{"formula": "InCr2Se4", "sg": "Fd-3m", "xc": "r2SCAN", "band centre from the Fermi level (filled shells, Se 4p) [eV]": -3.96}